Computed values

HSE06-D3(BJ)//r2SCAN+rVV10 predicts that the reaction Al-O-H* + Zr(NMe2)4 → Al-O-Zr(NMe2)3* + HNMe2 (next cycle's ligand exchange; following O-H* + AlMe3 → O-AlMe2* + CH4 and then O-AlMe2* + H2O → O-AlMe(OH)* + CH4 and then O-AlMe(OH)* + H2O → O-Al(OH)2* + CH4; the grafted Al is bonded to one O and one OH of the surface) on hydroxylated α-cristobalite SiO2(101) (single silanols, 4.9 OH/nm²) (A_cell = 1.63 nm²) (remark: not checked against measurements; other bonds change too; the starting surface has a lower form) has a reaction energy with reactants and products at infinite separation of -1.25 eV, a pre-desorption reaction energy E_rxn (vs. separated reactants) of -3.02 eV and a volatile by-product desorption energy of 1.77 eV.

r2SCAN+rVV10 gives one Ru atom on free-standing monolayer h-BN with a Stone-Wales defect (where it lands from above) (remark: this method missed its lab check; the atom heals the defect) a z (mid-plane of the sheet = 0) of 1.60 angstrom.

r2SCAN+rVV10 gives the reaction O-H* + InMe3 → O-InMe2* + CH4 (first ligand exchange) on hydroxylated m-HfO2(-111) (2.3 terminal OH, 2.3 bridging OH and 2.3 H2O per nm²) (in-plane supercell area 1.31 nm²) a q_Bader of the reacting H atom at the TS of 0.46 e, a q_Bader of the reacting In atom at the TS of 1.42 e and a q_Bader of the reacting C atom at the TS of -0.46 e.

CCSD(T)//ωB97X-D3(BJ) gives the gas-phase formation of GeCl(NH2)3 and HCl from GeCl2(NH2)2 and NH3 by protonolysis an enthalpy change from reactants to products at 298 K of 51.6 kJ/mol.

PBEsol on HSE06 geometries predicts that a defect pair of magnesium on a lattice site and oxygen on a lattice site in diamond (C) (charge 0, spin 1, about Cs symmetry, nucleus: C with 3 C at 1.49 to 1.50 Å and 1 Mg at 2.43 Å, with the most spin) (remark: the ground state is unsure) has an A_iso(¹³C) of 51.3 MHz, an axial component b of the carbon-13 hyperfine tensor (A∥ = a + 2b) of 34.9 MHz and a net unpaired spin inside the atomic Voronoi polyhedron of 0.590 electrons.

LAK on r2SCAN geometries predicts that a Zn atom (neighbours O at 1.86, 1.91, 2.01 and 2.17 Å; nearest metal In at 3.10 Å; 3.87 Å from the defect) at interstitial H (charge +1; as a hydroxyl; nearest metals Ga at 2.7 Å, Ga at 2.7 Å, In at 2.8 Å, In at 2.8 Å and In at 3.0 Å) in amorphous In-Ga-Zn oxide (In:Ga:Zn = 4:1:1) (remark: such values missed their lab check; a learned potential made the glass) has a ⁶⁷Zn quadrupole coupling constant (C_Q) of -26.8 MHz and an electric-field-gradient (EFG) asymmetry η of 0.74.

ωB97M-V//r2SCAN+rVV10 predicts that C2H6 adsorbate on the (110) face of fluorinated rutile SnO2, 4.7 terminal F/nm² and 4.7 bridging F/nm² (molecular adsorption, coverage 0.78 nm⁻²) (remark: not checked against measurements; depends on the slab's thickness) has an adsorption energy (negative if bound) of -0.24 eV.

HISS + one-dimensional multiphonon theory with HSE06 coupling predicts that zirconium-site aluminum in HfZrO4 (Pc, no. 7) (N↑ − N↓ equivalent to 2 μB at q = +1 and 1 μB at q = 0) (remark: the same atoms are lower as another defect; the host also self-traps holes; near or past the s-wave limit, so it only shows fast capture; such values missed their lab check badly, and real capture can be far faster) has a direct non-radiative multiphonon capture cross-section for holes at 300 K, defect initially in charge state 0 of 1.9e-14 cm².

RPBE//rev-vdW-DF2 predicts that AlI3* → AlI2* + I* on Br-precovered, Al-terminated Al3Ti(110) (8.6 Br/nm²) (slab cell with a surface area of 1.4 nm²) (remark: the layer has a lower arrangement that the search missed; the surface itself rearranges; counts from the reactant's rearranged layer; the top may be too high, as its layer is in a higher form than the reactant's; may include a further rebuilding of the surface; it binds differently on the clean surface) has a transition-state energy relative to that on the clean surface, both referenced to the gas phase of 3.33 eV.

r2SCAN+rVV10 predicts that one O atom on free-standing graphene with a six-atom hole (one ring) whose 6 rim atoms are replaced by O (at the transition state for passing through) (remark: the top is that of leaving the landing site, not of the opening itself; changing places with one of the sheet's atoms may be far easier) has a total magnetic moment of 2 μB.

HSE06 hybrid DFT predicts that a defect pair of zirconium-site magnesium and an oxygen vacancy in monoclinic ZrO2 (charge -1, spin 1/2, on the O site with 3 Zr at a mean 2.09 Å, about C1 symmetry, nucleus: Zr with 6 O at 2.05 to 2.26 Å, 3.43 Å from the atom with the most spin) (remark: not checked against measurements) has a ⁹¹Zr quadrupole coupling constant CQ of -44.7 MHz and an EFG asymmetry (Vxx − Vyy)/Vzz of 0.81.

r2SCAN ΔSCF on r2SCAN+rVV10 geometries predicts that a C atom (bonded to 2 H, O and C; one of 4 alike) of intact adsorbed Si(OEt)4 on clean (100) facet of the cubic polymorph of TaN (distorted structure) (adsorbed at a surface density of 0.65 × 10¹⁴ per cm²) (remark: not checked against measurements; the thin slab distorts; the surface is metastable, as it has a lower form; the slab is probably too thin, so it may be 0.4 eV off; the hole is probably overscreened in this small cell) has a core-level C 1s binding-energy shift (relative to C bonded to 2 H, O and C in gaseous Si(OEt)4, after adding the adsorbate-free surface's work function) of -1.24 eV and a final-state (screening) part of the C 1s shift (relative to C bonded to 2 H, O and C in gaseous Si(OEt)4, after adding the adsorbate-free surface's work function) of -2.09 eV.